| formula | method | result |
|---|---|---|
| surface reaction CH2CH2OH(ads) + O(ads) → CHCH2OH(ads) + OH(ads) on Ru(0001) | harmonic transition-state theory on RPBE//rev-vdW-DF2 | log10 of the forward rate constant in s⁻¹ (200 °C, per site at unit coverages) -0.6; log10 of the forward rate constant in s⁻¹ (300 °C, per site at unit coverages) 1.8; log10 of the forward rate constant in s⁻¹ (400 °C, per site at unit coverages) 3.5; log10 of the backward rate constant in s⁻¹ (300 °C, per site at unit coverages) 5.0 |
| elementary step Mo((CH3)3CN)(ads) → Mo(ads) + (CH3)3CN(ads) on the Mo(321) surface | harmonic transition-state theory on RPBE//rev-vdW-DF2 | log10 of the forward rate constant in s⁻¹ (200 °C) 6.1; log10 of the forward rate constant in s⁻¹ (300 °C) 7.2; log10 of the forward rate constant in s⁻¹ (400 °C) 8.1; log10 of the backward rate constant in s⁻¹ (300 °C, per site at unit coverages) 8.8 |